{"formula": "TiO₂ in the amorphous state", "case": "reaction Ti-O + H2 → Ti-H + H-O of one molecule with one Ti-O bond, at one 1.87 Å bond picked for a low transition state, with the attacked Ti bonded to 5 O, and the leaving O to 3 Ti at angles of 101° and 124° to the bond, at the transition state", "xc": "r²SCAN+rVV10", "remark": "a learned potential made the glass; other bonds change too; reducing the cations instead may be far more favourable; the attacked bond doesn't fully break", "atoms-in-molecules (AIM) charge on the Ti undergoing attack [e]": 2.26, "Bader charge q(O) of the leaving atom [e]": -1.20, "net atomic charge of the molecule's attacking H from Bader analysis [e]": -0.42, "net Bader charge on the transferring H [e]": 0.44}